Calculated properties

When the point defect Bi$_{\mathrm{C}}$ in orthorhombic Si$_2$CN$_4$ (Aea2) is calculated with HSE06 (remark: this charge state isn't settled), the shortest Bi–N separation, defect charge -2 is 2.05 Å, the Bi off-site displacement, q = -2 is 1.31 Å, the shortest Bi–N separation, defect charge -3 is 2.03 Å and the Bi off-site displacement, q = -3 is 1.04 Å.